DFT results

Calculations on a slab model of the (100) surface of Ta3WMo2 (~9 Å thick, indexed on the ordered crystal's axes) with DFT-PBEsol yield a mean density of states in a window of roughly ±0.2 eV centred on EF of 0.881 states/eV per atom.
Calculations on a slab model of the (001) surface of silver ferrite (around 10 Å in thickness, indices relative to the ordered structure's axes, outermost Ag exchanged for Na) with DFT-PBEsol yield a mean density of states in a window of roughly ±0.2 eV centred on EF of 0.369 states/eV per atom, a spin polarization ratio near the Fermi energy of -95.51 % and a largest on-site spin moment of 2.405 μ_B.
Calculations on LaIr2PdAl4 [R-3m, No. 166] with HISS yield a mean density of states in a window of roughly ±0.2 eV centred on EF of 0.296 states/eV per atom.
Calculations on the (100) surface of TiTa8 [I4/mmm] (19.6 Å film) with r2SCAN+SOC yield a mean density of states in a window of roughly ±0.2 eV centred on EF of 1.238 states/eV per atom.
Calculations on TaCu(001) [P4/nmm, No. 129] (d_slab = 15.1 Å) with r2SCAN+SOC yield a mean density of states in a window of roughly ±0.2 eV centred on EF of 1.009 states/eV per atom.
With N12, we obtain for a slab model of the (110) surface of TaRh2Al (around 10 angstroms thick, outermost aluminum swapped out for gallium) a mean density of states in a window of roughly ±0.2 eV centred on EF of 0.701 states/eV per atom.
With r2SCAN-L, we obtain for Sc4SbTe3 [I4/mmm, No. 139] a mean density of states in a window of roughly ±0.2 eV centred on EF of 0.693 states/eV per atom.
Calculations on NbSiSb(100) [P4/nmm, No. 129] (d_slab = 3.6 Å) with TASK yield a mean density of states in a window of roughly ±0.2 eV centred on EF of 0.925 states/eV per atom.
Calculations on a freestanding sheet of FeTaTe3 [P2_1/m, No. 11] (1L) with HSE06+D3(BJ) yield a mean density of states in a window of roughly ±0.2 eV centred on EF of 0.220 states/eV per atom and a largest on-site spin moment of 2.904 μ_B.
With rMGGAC, we obtain for L10 CoNi(110) (d_slab = 5.1 Å) (remark: doubtful: the run may have ended in a false, metastable or unconverged electronic or spin state) a mean density of states in a window of roughly ±0.2 eV centred on EF of 0.950 states/eV per atom, a spin polarization ratio near the Fermi energy of -75.67 % and a largest on-site spin moment of 2.150 μ_B.
Calculations on ScMnRh2(110) [Fm-3m, No. 225] (d_slab = 4.4 Å) with DFT-PBEsol yield a mean density of states in a window of roughly ±0.2 eV centred on EF of 0.891 states/eV per atom and a largest on-site spin moment of 3.550 μ_B.
With HISS+SOC, we obtain for a freestanding sheet of V3Te2 [I4/mmm, No. 139] (3 layers thick) a mean density of states in a window of roughly ±0.2 eV centred on EF of 0.385 states/eV per atom.
With DFT-PBEsol, we obtain for Sc2W2C3 [C2/m] a mean density of states in a window of roughly ±0.2 eV centred on EF of 0.332 states/eV per atom.
Calculations on RhPd3 [I4/mmm, No. 139] with DFT-PBEsol (remark: doubtful: the average over energy may be far from the value at the Fermi level itself, and can even change the other way) yield a mean density of states in a window of roughly ±0.2 eV centred on EF of 1.844 states/eV per atom.
With DFT-r2SCAN, we obtain for MgAg8Sn2(110) [C2/m, No. 12] (d_slab = 7.9 Å) a mean density of states in a window of roughly ±0.2 eV centred on EF of 0.405 states/eV per atom.
Calculations on MoRuAl [I4mm] with BEEF-vdW yield a mean density of states in a window of roughly ±0.2 eV centred on EF of 0.527 states/eV per atom and an average Fermi velocity of 4.313 10⁵ m/s.
Calculations on ordered LaCuGe0.5Sn0.5(11-20) [P-6m2, No. 187] (d_slab = 8.8 Å) with DFT (LDA) (remark: doubtful) yield a mean density of states in a window of roughly ±0.2 eV centred on EF of 0.490 states/eV per atom.
Calculations on the (100) surface of Nb2Pd [Fmmm] (7.2 Å film) with DFT-HSE06 yield a mean density of states in a window of roughly ±0.2 eV centred on EF of 0.702 states/eV per atom.
Calculations on NiCuAl2(110) [P4/mmm, No. 123] (d_slab = 8.2 Å) with DFT-HSE06 yield a mean density of states in a window of roughly ±0.2 eV centred on EF of 0.258 states/eV per atom.
Calculations on a slab model of the (001) surface of LaCoGe2 (around 8 angstroms thick, outermost cobalt swapped out for nickel) with DFT-PBEsol yield a mean density of states in a window of roughly ±0.2 eV centred on EF of 0.614 states/eV per atom.
With r2SCAN+D3(BJ), we obtain for a freestanding sheet of Nb3VTe8 [R-3m, No. 166] (3 layers thick) (remark: not the ground state) a mean density of states in a window of roughly ±0.2 eV centred on EF of 0.337 states/eV per atom, a spin polarization ratio near the Fermi energy of 15.99 % and a largest on-site spin moment of 2.008 μ_B.
Calculations on HfZrCTe [P-3m1, No. 164] with MS1 yield a mean density of states in a window of roughly ±0.2 eV centred on EF of 0.219 states/eV per atom.
With HSEsol, we obtain for Pd2AuCuSn4(10-10) [P-3m1, No. 164] (d_slab = 10.7 Å) a mean density of states in a window of roughly ±0.2 eV centred on EF of 0.414 states/eV per atom.
With GAM, we obtain for Nb2VMo(110) [Fm-3m, No. 225] (d_slab = 6.7 Å) a mean density of states in a window of roughly ±0.2 eV centred on EF of 1.343 states/eV per atom.
Calculations on ordered Ta0.8Nb0.2W(110) [P4/mmm, No. 123] (d_slab = 9.1 Å) with DFT-HSE06 yield a mean density of states in a window of roughly ±0.2 eV centred on EF of 0.566 states/eV per atom.
Calculations on ordered LaGa0.8Al0.2(101) [P4/mmm, No. 123] (d_slab = 14.6 Å) with DFT-PBEsol yield a mean density of states in a window of roughly ±0.2 eV centred on EF of 0.722 states/eV per atom.
Calculations on MgPd2Cu(110) [Fm-3m, No. 225] (d_slab = 4.3 Å) with DFT-r2SCAN yield a mean density of states in a window of roughly ±0.2 eV centred on EF of 0.275 states/eV per atom.
Calculations on the (10-10) surface of UPdGa [P-62m] (5.9 Å film) with DFT (LDA) yield a mean density of states in a window of roughly ±0.2 eV centred on EF of 2.839 states/eV per atom, a spin polarization ratio near the Fermi energy of 73.98 % and a largest on-site spin moment of 2.300 μ_B.
Calculations on Os2B3 [P6_3/mmc, No. 194] with DFT-PBEsol yield a mean density of states in a window of roughly ±0.2 eV centred on EF of 0.158 states/eV per atom.
With DFT (LDA), we obtain for a slab model of the (001) surface of Hf2Sn (approximately 14 Å thick) a mean density of states in a window of roughly ±0.2 eV centred on EF of 1.207 states/eV per atom.
With DFT (LDA), we obtain for AuAl(0001) [P6_3/mcm, No. 193] (d_slab = 9.5 Å) a mean density of states in a window of roughly ±0.2 eV centred on EF of 0.298 states/eV per atom.
With r2SCAN+SOC, we obtain for the (001) surface of La2GaTe [Cmcm] (13.1 Å film) a mean density of states in a window of roughly ±0.2 eV centred on EF of 0.765 states/eV per atom.